amorphous SiO2 with 4.1 OH per nm², reaction O-[C5H15N2Si]* + Ru(EtCp)2 → O-Ru(EtCp)* + [C5H15N2Si]EtCp (Ru(EtCp)2 = bis(ethylcyclopentadienyl)ruthenium) at a full inhibitor layer of tris(dimethylamino)(methyl)silane (bound by SiMe(NMe2)3 + H* → SiC5H15N2* + C2H7N; 1.4 per nm²), 1.45 nm² cell, gas at 10 Pa
functional: transition-state theory on r2SCAN+rVV10
remark: not checked against measurements; from a constrained structure, not a true saddle; one patch of a glass that a learned potential made; the final products' energy is unknown; the slab has a lower form; with estimated vibrations
log10 of the net rate per site in s⁻¹ at 150 °C, ignoring competing reactions: -51.9
log10 of the net rate per site in s⁻¹ at 250 °C, ignoring competing reactions: -42.7
log10 of the net rate per site in s⁻¹ at 350 °C, ignoring competing reactions: -36.3